Calculated properties

orthorhombic Hf10MoWCu4 (space group Cmmm, #65) by GGA-PBEsol → average DOS within approximately ±0.4 eV of the Fermi level 0.983 states/eV per atom, ΔE_mix vs. I4/mmm Hf5MoCu2 and I4/mmm Hf5WCu2 -0.047 meV/atom
tetragonal La3Sn4Bi (space group I4/mcm, #140), neutral La vacancy (VLa) (8-fold site), 32-atom supercell by r²SCAN+rVV10 → average DOS within approximately ±0.4 eV of the Fermi level 0.478 states/eV per atom
cubic MnCo2Al (space group Fm-3m, #225), Pt-on-Co substitution (PtCo), 1-in-16 replacement by rVV10 → average DOS within approximately ±0.4 eV of the Fermi level 0.546 states/eV per atom, degree of spin polarisation around E_F 76.62 %, total spin moment per cell 33 μB, largest single-site spin moment (m_max) 2.625 μB
orthorhombic Mo3Rh5 (space group Amm2, #38), Ta-on-Mo substitution (TaMo) (site 3 of 3), 1-in-12 replacement by r²SCAN+rVV10 → average DOS within approximately ±0.4 eV of the Fermi level 0.760 states/eV per atom
orthorhombic IrCo3Si2 (space group Pmc21, #26) by GGA-PBEsol → average DOS within approximately ±0.4 eV of the Fermi level 0.872 states/eV per atom, degree of spin polarisation around E_F -7.20 %, largest single-site spin moment (m_max) 0.591 μB
tetragonal PtPdAgGa (space group P4mm, #99), Zn-on-Pt substitution (ZnPt), 25% Zn doping by HISS → average DOS within approximately ±0.4 eV of the Fermi level 0.256 states/eV per atom
orthorhombic PtNi2Cu5 (space group Pbam, #55), Ag-on-Pt substitution (AgPt), 1-in-4 replacement by GGA-PBEsol → average DOS within approximately ±0.4 eV of the Fermi level 0.812 states/eV per atom
trigonal Sc6PtSn2 (space group P31m, #157), neutral Sc vacancy (VSc) (13-fold site), 27-atom supercell by r²SCAN+SOC → average DOS within approximately ±0.4 eV of the Fermi level 1.064 states/eV per atom